DFT results

DFT (r2SCAN) run on InGaZnO4 with an amorphous structure, O atom (neighbours Ga at 1.85 Å (which has 3 O), Ga at 1.90 Å (4 O), In at 2.19 Å (5 O); 3.07 Å from the defect) at an O vacancy (charge +1; the missing O was bonded to 1 In, 1 Ga and 2 Zn; nearest metals Ga at 1.9 Å, Zn at 2.2 Å, Zn at 2.3 Å, In at 2.5 Å and Zn at 3.3 Å) (remark: a learned potential made the glass; it may ionize in a larger cell; this form is never the stable one in HSE06) finished: s contribution to the local spin moment in the PAW sphere = 0.007 electrons, p spin population ρp inside the atom's PAW sphere = 0.035 electrons